First-principles data

formula & case & theory & remark & result \\
\hline
the first intermediate in the aqueous cleavage of the Si-O bond of SiF2-O in the ring SiF2O(SiH2O)2 (a cluster model of strained SiO2) by F⁻ & 3 further explicit waters, etchant at 1 mol/L, associative path; at this point: adduct & ωB97M-V/SMD//B3LYP-D4 & - & Wiberg bond index of the Si–O bond to the leaving group 0.63; IAO charge on the central Si atom 1.99 e; IAO charge on the leaving O -1.01 e \\
β-Si3N4 & nearest-neighbor B_Si–O_N pair, charge state 0, at the N site with 3 Si neighbors at 1.73 Å & DFT-r2SCAN & such values missed their lab check & average initial-state N 1s core-level shift (CLS, binding-energy scale) from pristine bulk for 2 atoms in the shell 2.0 Å from the defect center, lower in value of the shell's 2 environments 0.09 eV; N 1s BE shift vs. defect-free bulk in the initial-state approximation (single atom 2.0 Å from the defect centre, higher-valued of 2 environments at this distance) 0.20 eV; initial-state N 1s core-level binding energy shift relative to the pristine crystal for an atom 2.9 Å from the defect center 0.04 eV; initial-state contribution to the N 1s XPS binding-energy shift from the pristine crystal, averaged over 2 atoms 3.1 Å from the defect centre 0.04 eV; initial-state contribution to the N 1s XPS binding-energy shift from the pristine crystal, averaged over 2 atoms 3.5 Å from the defect centre -0.09 eV; initial-state contribution to the N 1s XPS binding-energy shift from the pristine crystal, averaged over 2 atoms 3.6 Å from the defect centre -0.02 eV \\